Simulation summary

1. VPtS4 (P2/m): PBE+D3(BJ) lowest Γ-point phonon frequency excluding acoustic modes (imaginary reported as negative) -124.1 cm-1